First-principles data

According to rev-vdW-DF2//r2SCAN+rVV10, the reaction N(surface) + 3/2 F2(g) → 3 F(surface) + 1/2 N2(g) on formerly bare ZrN(100) after exchanging 4.8 N per nm² for F at 3 F per N (0.84 nm^2 surface supercell) (remark: not checked against measurements; a rebuilt layer, which a real surface needn't reach) has an integral reaction energy at this coverage, averaged from zero coverage of -11.05 eV.
According to r2SCAN+rVV10, the reaction H(surface) + 1/2 Br2(g) → Br(surface) + 1/2 H2(g) on 4H-SiC(0001), with one H on each top Si atom, after replacing 6.1 H per nm² by Br (0.98 nm² cell) (remark: this method missed its lab check on metals; on the hexagonally stacked one of this polytype's two terraces) has an integral reaction energy at this coverage, averaged from zero coverage of -1.27 eV.
At the rev-vdW-DF2//r2SCAN+rVV10 level, the reaction O(g) → O(surface) on O-adsorbed Ir(111) (θ = 15.7 O/nm², initially adsorbate-free surface) (0.76 nm^2 surface supercell) (remark: r2SCAN+rVV10 missed its lab check; a rebuilt layer, which a real surface needn't reach) shows an integral reaction energy at this coverage, averaged from zero coverage of -4.30 eV.
According to r2SCAN+rVV10, the reaction N(surface) + 3 HBr(g) → 3 Br(surface) + NH3(g) on formerly bare GaN(10-10) after exchanging 3.0 N per nm² for Br at 3 Br per N (0.99 nm^2 surface supercell) (remark: not checked against measurements; a rebuilt layer, which a real surface needn't reach) has an integral reaction energy at this coverage, averaged from zero coverage of -4.00 eV and an average ΔE of reaction over the coverage range from 2.0 per nm² to the present coverage of -2.89 eV.
According to RPBE//r2SCAN+rVV10, the reaction O(surface) + Cl2(g) → 2 Cl(surface) + 1/2 O2(g) on Cl-substituted α-Al2O3(1-102) (initially bare, 6.6 O replaced per nm², 2 Cl per replaced O) (1.22 nm^2 surface supercell) (remark: not checked against measurements; a rebuilt layer, which a real surface needn't reach) has an integral reaction energy at this coverage, averaged from zero coverage of 0.31 eV.
According to r2SCAN+rVV10, the reaction H(g) → H(surface) on H-adsorbed Ag(111) (θ = 20.8 H/nm², initially adsorbate-free surface) (0.86 nm^2 surface supercell) (remark: this method missed its lab check; a rebuilt layer, which a real surface needn't reach) has an integral reaction energy at this coverage, averaged from zero coverage of -2.05 eV.
According to rev-vdW-DF2//r2SCAN+rVV10, the reaction 1/2 Cl2(g) → Cl(surface) on Cl-adsorbed Ru(10-10) (θ = 2.2 Cl/nm², initially adsorbate-free surface) (0.92 nm^2 surface supercell) (remark: r2SCAN+rVV10 missed its lab check; its electronic state is in doubt; r2SCAN+rVV10's magnetism here may be an artefact) has an integral reaction energy at this coverage, averaged from zero coverage of -2.63 eV and an average ΔE of reaction over the coverage range from 1.1 per nm² to the present coverage of -2.64 eV.
At the r2SCAN+rVV10 level, the reaction 1/2 I2(g) → I(surface) on initially bare Si(100), with buckled dimers (p(2×2)), after adsorbing 5.1 I per nm² (1.18 nm² cell) (remark: this method missed its lab check on metals) shows an integral reaction energy at this coverage, averaged from zero coverage of -1.99 eV and an average ΔE of reaction over the coverage range from 3.4 per nm² to the present coverage of -1.88 eV.
According to rev-vdW-DF2//r2SCAN+rVV10, the reaction HF(g) → HF(surface, split or whole) on initially bare hexagonal La2O3(0001), after adsorbing 3.3 HF per nm² (1.20 nm² cell) (remark: not checked against measurements; a rebuilt layer, which a real surface needn't reach) has an integral reaction energy at this coverage, averaged from zero coverage of -2.15 eV and an average ΔE of reaction over the coverage range from 1.7 per nm² to the present coverage of -2.65 eV.
At the rev-vdW-DF2//r2SCAN+rVV10 level, the reaction O(g) → O(surface) on initially clean InP(110) after adsorption of 24.5 O atoms per nm² (1.47 nm^2 surface supercell) (remark: r2SCAN+rVV10 missed its lab check on metals; a rebuilt layer, which a real surface needn't reach) shows an integral reaction energy at this coverage, averaged from zero coverage of -5.98 eV.
According to HSE06//r2SCAN+rVV10, the reaction OH(surface) + HF(g) → F(surface) + H2O(g) on hydroxylated m-ZrO2(001) [7.5 bridging OH nm⁻², 0.9 OH nm⁻² → F] (1.07 nm^2 surface supercell) (remark: not checked against measurements) has an integral reaction energy at this coverage, averaged from zero coverage of -0.51 eV.
According to RPBE//r2SCAN+rVV10, the reaction HCl(g) → Cl(surface) + 1/2 H2(g) on W(110), with half a layer of O in threefold hollows (2×1), after adsorbing 7.1 Cl per nm² (1.13 nm² cell) (remark: r2SCAN+rVV10 missed its lab check; a rebuilt layer, which a real surface needn't reach) has an integral reaction energy at this coverage, averaged from zero coverage of -0.39 eV.